First-principles data

[DFT-PBEsol] α-cristobalite SiO₂(101) slab bearing 4.9 single silanols (≡Si-OH) per square nanometer of surface, band of the Si-O stretch of OH bonded to Si (mixed with the bend of OH bonded to Si; motion of the slab's own bonds; the lower in wavenumber of 2 such; 2 modes per cell) at the reacting site after the step O-Ru(C5H5)* + H2O + H2O → O-Ru(OH)* + CpH + H2O (earlier: RuCp2 binds at O-H and loses Cp as CpH), supercell cross-section 1.6 nm² (remark: not checked against measurements; the product may have lower forms): integrated IR absorption intensity per cell, polarised along the surface normal = 97 km/mol
[rev-vdW-DF2] (10-10)-oriented β-Si₃N₄ with 4.5 NH₂ and 4.5 NH surface species per nm², band of the antisymmetric deformation of CH3 bonded to Si (6 modes per cell) at the reacting site after the step N-H* + SiMe3(NMe2) → N-SiMe3* + HNMe2, supercell cross-section 1.3 nm² (remark: not checked against measurements; the product may have lower forms): integrated IR absorption intensity per cell, polarised along the surface normal = 5.5 km/mol
[rev-vdW-DF2] pristine Si(001)(2×1), band of the wag of BH2 bonded to two Ge (one mode per cell) at the reacting site after the step BH3(g) → BH2* + H* (at the two atoms of one dimer (bare Ge and bare Ge)), supercell cross-section 2.4 nm² (remark: not checked against measurements; the product may have lower forms): integrated IR absorption intensity per cell, polarised along the surface normal = 1.0 km/mol